## pristine molybdenum (110) substrate, C atom (bonded to 2 C and Si, and to Mo of the surface) of intact adsorbed SiPh(OMe)3, θ = 0.65 nm⁻²
r2SCAN+rVV10 results
bond distance R(C–C): 1.47 Å
bond distance R(C–Si): 1.80 Å
adsorbate–substrate bond distance d(C–Mo): 2.17 Å
height above the topmost non-hydrogen atom of the adsorbate-free surface: 2.3 Å